Calculated properties

We ran LC-ωPBE-D3(BJ)/SMD//B3LYP-D4 with no outer waters on the aqueous conversion of [Bi(C10H12N2O8)(H2O)2]⁻ (dodecahedral, singlet, ligand bound by 2 amine N and 4 carboxyl O) to [Bi(C10H12N2O8)(H2O)]⁻ (capped trigonal prismatic, singlet, ligand bound by 2 amine N and 4 carboxyl O) (balanced by liquid water; ligand, in any protonation state: ethylenediaminetetraacetate) (remark: not checked against measurements) and found that its ΔG° at 25 °C is -10.2 kJ mol⁻¹.
When the aqueous conversion of [Fe(H3SiO4)2(H2O)4] (octahedral, quintet, ligand bound by 2 O, protonated at O ×6) to [Fe(H3SiO4)2(H2O)2] (tetrahedral, quintet, ligand bound by 2 O, protonated at O ×6) (balanced by liquid water; ligand, in any protonation state: silicate) is calculated with LC-ωPBE-D3(BJ)/SMD//B3LYP-D4 with no outer waters (remark: not checked against measurements), the ΔG° at 25 °C is -16.0 kJ mol⁻¹.
We ran ωB97M-V/SMD//B3LYP-D4 with 12 explicit outer waters and a learned potential's vibrations on the aqueous conversion of [Sn(HPO4)(OH)3(H2O)2]⁻ (octahedral, singlet, ligand bound by 1 phosphoryl O, protonated at phosphoryl O) to [Sn(H2PO4)(OH)4(H2O)]⁻ (octahedral, singlet, ligand bound by 1 phosphoryl O, protonated at phosphoryl O ×2) (balanced by liquid water; ligand, in any protonation state: phosphate) (remark: not checked against measurements; unsure by about 10 kJ/mol) and found that its ΔG° at 25 °C is 1.0 kJ mol⁻¹.
When the aqueous conversion of [WO3(C2H4NO2)(C2H5NO2)]⁻ (distorted octahedral, singlet, ligand bound by 1 amine N and 2 carboxyl O, protonated at amine N) to [WO2(C2H4NO2)2(OH)]⁻ (octahedral, singlet, ligand bound by 2 amine N and 1 carboxyl O) (balanced by liquid water; ligand, in any protonation state: glycinate) is calculated with r²SCAN-D4/SMD//B3LYP-D4 with no outer waters (remark: not checked against measurements), the ΔG° at 25 °C is 17.7 kJ mol⁻¹.
When the aqueous conversion of [Cr(C2H8N2)2(H2O)2]³⁺ (octahedral, quartet, ligand bound by 4 amine N) to [Cr(C2H9N2)2(OH)2(H2O)2]³⁺ (octahedral, quartet, ligand bound by 2 amine N, protonated at amine N ×2) (balanced by liquid water; ligand, in any protonation state: ethylenediamine) is calculated with r²SCAN-D4/SMD//B3LYP-D4 with no outer waters (remark: not checked against measurements), the ΔG° at 25 °C is 12.9 kJ mol⁻¹.
We ran LC-ωPBE-D3(BJ)/SMD//B3LYP-D4 with no outer waters on the aqueous conversion of [TeO(C2HO4)2(OH)3]⁻ (octahedral, singlet, ligand bound by 2 carboxyl O, protonated at carboxyl O ×2) to [Te(C2O4)2(OH)3]⁻ (octahedral, singlet, ligand bound by 3 carboxyl O) (balanced by liquid water; ligand, in any protonation state: oxalate) (remark: not checked against measurements) and found that its ΔG° at 25 °C is -2.4 kJ mol⁻¹.
When the aqueous conversion of [MoO2(C3H2O4)(C3H3O4)(OH)]²⁻ (distorted octahedral, singlet, ligand bound by 3 carboxyl O, protonated at carboxyl O) to [MoO2(C3H2O4)2]²⁻ (octahedral, singlet, ligand bound by 4 carboxyl O) (balanced by liquid water; ligand, in any protonation state: malonate) is calculated with LC-ωPBE-D3(BJ)/SMD//B3LYP-D4 with no outer waters (remark: not checked against measurements), the ΔG° at 25 °C is -10.0 kJ mol⁻¹.
We ran LC-ωPBE-D3(BJ)/SMD//B3LYP-D4 with no outer waters on the aqueous conversion of [La(HSO4)(H2O)7]²⁺ (square antiprismatic, singlet, ligand bound by 1 sulfuryl O, protonated at sulfuryl O) to [La(HSO4)(H2O)8]²⁺ (capped square antiprismatic, singlet, ligand bound by 1 sulfuryl OH, protonated at coordinated sulfuryl O) (balanced by liquid water; ligand, in any protonation state: sulfate) (remark: not checked against measurements) and found that its ΔG° at 25 °C is 24.9 kJ mol⁻¹.
We ran PBE0-D3(BJ)/SMD//B3LYP-D4 with no outer waters on the aqueous conversion of [Sc(H2PO4)2(H2O)4]⁺ (octahedral, singlet, ligand bound by 2 phosphoryl O, protonated at phosphoryl O ×4) to [Sc(H2PO4)2(H2O)4]⁺ (pentagonal bipyramidal, singlet, ligand bound by 3 phosphoryl O, protonated at phosphoryl O ×4) (ligand, in any protonation state: phosphate) (remark: not checked against measurements) and found that its ΔG° at 25 °C is 12.9 kJ mol⁻¹.
We ran ωB97M-V/SMD//B3LYP-D4 with no outer waters on the aqueous conversion of [Sn(C3H2O4)(OH)]⁻ (distorted trigonal pyramidal, singlet, ligand bound by 2 carboxyl O) to [Sn(C3H2O4)(OH)(H2O)]⁻ (trigonal pyramidal, singlet, ligand bound by 1 carboxyl O) (balanced by liquid water; ligand, in any protonation state: malonate) (remark: not checked against measurements) and found that its ΔG° at 25 °C is 28.2 kJ mol⁻¹.
When the aqueous conversion of [Hf(C9H6NO)(OH)3(H2O)] (distorted octahedral, singlet, ligand bound by 1 phenolic O and 1 ring N) to [Hf(C9H7NO)(OH)4(H2O)] (octahedral, singlet, ligand bound by 1 phenolic O, protonated at ring N) (balanced by liquid water; ligand, in any protonation state: 8-hydroxyquinolinate) is calculated with PBE0-D3(BJ)/SMD//B3LYP-D4 with no outer waters (remark: not checked against measurements), the ΔG° at 25 °C is 24.3 kJ mol⁻¹.
When the aqueous conversion of [La(C3H2O4)(OH)(H2O)6] (distorted dodecahedral, singlet, ligand bound by 1 carboxyl O) to [La(C3H2O4)(OH)(H2O)3] (octahedral, singlet, ligand bound by 2 carboxyl O) (balanced by liquid water; ligand, in any protonation state: malonate) is calculated with r²SCAN-D4/SMD//B3LYP-D4 with no outer waters (remark: not checked against measurements), the ΔG° at 25 °C is 6.3 kJ mol⁻¹.
We ran ωB97M-V/SMD//B3LYP-D4 with no outer waters on the aqueous conversion of [As(C2H4NO2)2(OH)] (seesaw, singlet, ligand bound by 2 amine N and 1 carboxyl O) to [AsO(C2H4NO2)(C2H5NO2)] (seesaw, singlet, ligand bound by 1 amine N and 2 carboxyl O, protonated at amine N) (balanced by liquid water; ligand, in any protonation state: glycinate) (remark: not checked against measurements) and found that its ΔG° at 25 °C is -6.5 kJ mol⁻¹.
When the aqueous conversion of [VF(OH)3(H2O)]⁻ (trigonal bipyramidal, triplet) to [VF(OH)3]⁻ (tetrahedral, triplet) (balanced by liquid water) is calculated with PBE0-D3(BJ)/SMD//B3LYP-D4 with no outer waters (remark: not checked against measurements), the ΔG° at 25 °C is 13.1 kJ mol⁻¹.
When the aqueous conversion of [Cu(NO3)3(H2O)2]⁻ (square pyramidal, doublet, ligand bound by 3 O) to [Cu(NO3)3(H2O)]⁻ (square pyramidal, doublet, ligand bound by 4 O) (balanced by liquid water; ligand, in any protonation state: nitrate) is calculated with r²SCAN-D4/SMD//B3LYP-D4 with no outer waters (remark: not checked against measurements), the ΔG° at 25 °C is -1.1 kJ mol⁻¹.
We ran PBE0-D3(BJ)/SMD//B3LYP-D4 with no outer waters on the aqueous conversion of [Cr(C2H4NO2)2(H2O)2]⁺ (octahedral, quartet, ligand bound by 2 amine N and 2 carboxyl O) to [Cr(C2H4NO2)(C2H5NO2)(OH)(H2O)2]⁺ (octahedral, quartet, ligand bound by 1 amine N and 2 carboxyl O, protonated at amine N) (balanced by liquid water; ligand, in any protonation state: glycinate) (remark: not checked against measurements) and found that its ΔG° at 25 °C is 28.2 kJ mol⁻¹.